Simulation summary

Task: estimate the hybrid DFT (HSE06) result for the (110) surface of FePdNi4 (space group C2/m) (6.4 Å film) (remark: doubtful: the cells may be in different spin or electronic states, so their differences needn't come from the stated change).
Answer: net moment 1.20 μB/atom

Q: What does DFT (r2SCAN) give for a neutral vacant Pt site in SrScPt2In (space group I-4m2) (25 atoms/cell)?
A: The mean outward shift of the defect site's first shell of neighbours is 0.045 Å and the largest shift of a host atom is 0.141 Å.

Task: estimate the hybrid DFT (HSE06) result for a (10-11)-oriented ThCd2 surface (space group P6/mmm) (13.3 Å slab) (remark: doubtful: it includes the strain energy of another functional's geometry).
Answer: surface energy 0.94 J/m2

Task: estimate the MACE-MPA-0 (machine-learned potential) result for LuNi4Cd (space group F-43m).
Answer: volume 14.2 Å³/atom

Q: What does DFT-PBEsol give for a (10-10)-oriented Ag2CrO2 surface (space group P-3m1) (7.6 Å slab)?
A: The density of states within about 0.2 eV of the Fermi level is 0.353 states/eV per atom, the spin polarisation near the Fermi level is 77.21 % and the largest spin moment on one atom is 2.391 μB.

Q: What does SevenNet-0 (machine-learned potential) give for a neutral vacant Sn site (site 6 of 8) in Au3Cu5Sn8 (space group P3m1) (48-atom cell, μ_i = μ_i(pure element))?
A: The defect formation energy is 0.87 eV.

Q: What does DFT (r2SCAN) give for a (100)-oriented MnGe2 surface (space group I4/mcm) (11.7 Å slab)?
A: The surface energy is 1.27 J/m2.

Q: What does revTPSS give for a (010)-oriented HfSiC2 surface (space group Pmc21) (6.2 Å slab)?
A: The electron affinity is 3.39 eV.